[WC] KRhSe2 [P-3m1], (10-10) surface, 9.9 Å thick: electron affinity = 3.63 eV
[HSE] TiNi8 [I4/mmm], (100) surface, 7.4 Å film: calculated band gap = 0.00 eV
[GGA-PBEsol] In4Ga3P2As5 [R3m], neutral arsenic on the phosphorus site (site 1 of 2), supercell size: 42 atoms, reference: pure elements: defect formation energy = -0.06 eV
[r²SCAN] Mg2PdSn2 [I41/amd], (001) surface, 4.9 Å film: mean distance to the nearest neighbour = 2.759 Å, distance between the film's outermost nuclei = 2.975 Å, shortest distance between two atoms = 2.750 Å
[HISS+SOC] Hg3ZnS4 [Cm], (010) surface, 10.1 Å film: calculated smallest direct gap = 2.088 eV
[r²SCAN] MoPd5 [P-62m], (10-10) surface, 4.1 Å thick: density of states within about 0.2 eV of the Fermi level = 1.586 states/eV per atom
[HSE] WP4 [C2/c] (remark: doubtful: it includes the strain energy of another functional's geometry): energy of formation = -0.31 eV per atom
[MACE-MPA-0 (machine-learned potential)] Pb2SrCaTe4 [P2/m]: bulk modulus = 36 GPa
[GGA-PBEsol] ordered Ge0.5Si3.5C [P1] (remark: doubtful: it relaxed to a cell whose proportions differ from the given one's by over 8%): volume = 16.0 Å³ per atom
[PET-OMat-S (machine-learned potential)] YPt3As [I4mm], silver incorporated on the platinum sublattice (8-fold site), sublattice concentration 1/15: substitution energy = 1.10 eV
[MACE-MPA-0 (machine-learned potential)] Co4NiIn5 [P4/mmm]: elastic constant C44 = 79.23 GPa, Poisson's ratio (Hill average) = 0.310, longitudinal speed of sound in a polycrystal = 4.558 km/s, transverse speed of sound in a polycrystal = 2.393 km/s, elastic Debye temperature = 320.7 K
[MS1] Rh4Pt5, (110) film, about 12 Å thick ({100} on the underlying cubic axes), with Ir for the outermost Pt: work function = 5.52 eV